{"formula": "CoCuIrSn", "sg": "F-43m, cubic", "xc": "SevenNet-0 (machine-learned potential)", "elastic constant C11 [GPa]": 189.2, "elastic constant C12 [GPa]": 191.7, "elastic constant C44 [GPa]": 45.51}
{"formula": "wurtzite germanium carbide", "case": "under biaxial strain of -1.5% in the (0001) plane", "xc": "GW (G₀W₀@PBE)", "calculated E_g [eV]": 3.02}
{"formula": "Al7InN2P6", "sg": "Pmm2, orthorhombic", "case": "uniaxially strained by +1.2% along [010]", "xc": "PET-OMAD-S (machine-learned potential)", "volume [Å³/atom]": 18.1}
{"formula": "Be8HfNb3", "sg": "Fmmm, orthorhombic", "xc": "GGA-PBEsol", "density of states within about 0.4 eV of the Fermi energy [states/eV per atom]": 0.413}
{"formula": "marcasite-type rhodium pernitride", "case": "uniaxially strained by -0.8% along [010]", "xc": "GGA-PBEsol", "volume [Å³/atom]": 9.0}
{"formula": "PuAl3", "sg": "Pm-3m", "case": "+4.5% biaxial strain in the (001) plane", "xc": "LDA", "net spin moment [μB/atom]": 0.00}
{"formula": "CuSe2Tl", "sg": "P-4m2, tetragonal", "xc": "MACE-MPA-0 (machine-learned potential)", "frequency of the lowest Γ-point optical mode (negative values denote imaginary frequencies) [cm^-1]": 35.76}
{"formula": "mercuric selenide", "sg": "I-43m, cubic", "xc": "r²SCAN", "density of states within about 0.2 eV of the Fermi energy [states/eV per atom]": 0.135}
{"formula": "C10H8N2S2", "sg": "P21/c, monoclinic", "case": "at 3 gigapascals", "xc": "HISS", "calculated smallest valence-to-conduction band gap at the same k-point [eV]": 3.962, "hole eff. mass (directional harmonic avg.) [m_0]": 0.970}
{"formula": "Cd2Mg6S5Te3", "sg": "P3m1, trigonal", "xc": "r²SCAN", "calculated density [g/cc]": 3.510, "average distance from each atom to its closest neighbor [angstrom]": 2.548, "cell length a [angstrom]": 4.237, "c lattice constant [angstrom]": 27.80, "avg. NN distance at the Mg site (4 neighbors) [angstrom]": 2.597}
{"formula": "HfO6Sr2Ti", "sg": "P4/mmm, tetragonal", "case": "at 7.5 gigapascals", "xc": "r²SCAN", "onset energy of strong light absorption (abs. coeff. 10/μm) [eV]": 3.725, "589 nm reflectivity [%]": 15.02, "optical constant n at 589 nm": 2.265, "k (589 nm)": 0.000, "optical constant n at 193 nm": 2.268, "k (193 nm)": 0.603}
{"formula": "BiCaF6", "sg": "P3, trigonal", "xc": "WC", "remark": "doubtful: it includes the strain energy of another functional's geometry", "heat of formation [eV/atom]": -2.69}
{"formula": "Au4Cu3", "sg": "I4/mmm", "xc": "GGA-PBEsol", "volume [Å³/atom]": 14.6}
{"formula": "In2Si", "sg": "Fm-3m, cubic", "xc": "r²SCAN", "calculated E_g [eV]": 0.00}
{"formula": "CuPt-ordered AsIn2Sb", "case": "at 6 gigapascals", "xc": "r²SCAN", "density of states within about 0.2 eV of the Fermi energy [states/eV per atom]": 0.014}
{"formula": "Mg3ZnSTe3", "sg": "R3m", "xc": "PET-OMat-S (machine-learned potential)", "elastic constant C44 [GPa]": 13.43, "Hill-averaged Poisson ratio": 0.333, "polycrystalline longitudinal sound velocity [km/s]": 3.968, "polycrystalline transverse sound velocity [km/s]": 1.986, "Θ_D (elastic) [K]": 213.0}
{"formula": "CrMo2N4Ta", "sg": "P-3m1, trigonal", "xc": "r²SCAN", "elastic constant C33 [GPa]": 781.4, "elastic constant C44 [GPa]": 229.1, "Hill-averaged Poisson ratio": 0.242, "polycrystalline longitudinal sound velocity [km/s]": 8.014, "polycrystalline transverse sound velocity [km/s]": 4.673, "Θ_D (elastic) [K]": 722.7}
{"formula": "In8P7Sb", "sg": "P-4m2, tetragonal", "case": "constrained to the In8As7Sb lattice", "xc": "HSE", "calculated E_g [eV]": 0.56}
{"formula": "alpha-tungsten hexachloride", "xc": "HSE06+D3", "calculated E_g [eV]": 2.78}
{"formula": "NpPt", "sg": "Cmcm", "case": "+3% biaxial strain in the (001) plane", "xc": "GGA-PBEsol", "calculated E_g [eV]": 0.00}
{"formula": "Ag7Cu3", "sg": "C2/m, monoclinic", "case": "at 4 gigapascals", "xc": "HSE", "density of states within about 0.2 eV of the Fermi energy [states/eV per atom]": 0.227}
{"formula": "CoPt4", "sg": "I4/mmm, tetragonal", "case": "under biaxial strain of +1.6% in the (001) plane", "xc": "LDA", "net spin moment [μB/atom]": 0.53}
{"formula": "NaPbSbZn", "sg": "F-43m, cubic", "case": "constrained to the NaHgPbSb lattice", "xc": "HISS+SOC", "calculated E_g [eV]": 0.00}
{"formula": "BrCrI2", "sg": "Amm2, orthorhombic", "xc": "N12-SX", "remark": "not the ground state", "calculated E_g [eV]": 1.98}